* the fourth transition state in the aqueous cleavage of the Si-N bond of Si(NH2)2(OH)-NHSiH3 (a cluster model of silicon nitride) by OH⁻, 4 further explicit waters, etchant at 1 mol/L, associative path; at this point: H transfer: ωB97M-V/SMD//B3LYP-D4 bond order (Wiberg) of the Si–N linkage to the departing fragment 0.38, intrinsic atomic orbital (IAO) charge on the Si center 1.76 e, IAO charge on the leaving N -0.95 e
* fourth intermediate in the aqueous cleavage of the Si-N bond of Si(NH2)2(OH)-N(SiH3)2 (a cluster model of silicon nitride) by F⁻ with NH4⁺, 3 further explicit waters, etchant at 1 mol/L, its parts already together, associative path; at this point: adduct: ωB97M-V/SMD//B3LYP-D4 bond order (Wiberg) of the Si–N linkage to the departing fragment 0.36, intrinsic atomic orbital (IAO) charge on the Si center 1.79 e, IAO charge on the leaving N -1.09 e, Wiberg bond index (WBI) for the new Si-F bond 0.48
* third intermediate in the aqueous cleavage of the Si-N bond of Si(OH)F2-NHSiH3 (a cluster model of silicon nitride) by HO2⁻ (keeping its O-O bond), 3 further explicit waters, etchant at 1 mol/L, associative path; at this point: adduct: ωB97M-V/SMD//B3LYP-D4 bond order (Wiberg) of the Si–N linkage to the departing fragment 0.36, intrinsic atomic orbital (IAO) charge on the Si center 1.90 e, IAO charge on the leaving N -0.94 e
* second TS of NH$_{3}$-promoted hydrolytic Si–N bond scission in aqueous Si(CH$_{3}$)(OH)$_{2}$-NHSiH$_{3}$ (a molecular model of SiCN), 3 further explicit waters, etchant at 1 mol/L, associative path; at this point: H transfer: ωB97M-V/SMD//B3LYP-D4 bond order (Wiberg) of the Si–N linkage to the departing fragment 0.49, intrinsic atomic orbital (IAO) charge on the Si center 1.73 e, IAO charge on the leaving N -1.07 e